Calculated properties

| compound | symmetry | functional | result |
|---|---|---|---|
| BaSrSn3 | Cmcm | r²SCAN | imaginary part of the interband dielectric function at 3 eV 11; imaginary part of the interband dielectric function at 5 eV 5.9 |
| K2TcOCl5 | Pnma, No. 62 | r²SCAN+rVV10 shifted to the HSE06 gap | calculated absorption onset relative to the band gap 0.03 eV; photon energy hν at the 10 per micron onset of direct absorption 3.68 eV; optical absorption coefficient for vertical transitions at a wavelength of 589 nm 0.00 per μm; ideal solar cell efficiency for a 0.5 μm thick absorber with direct absorption only 10.9 % |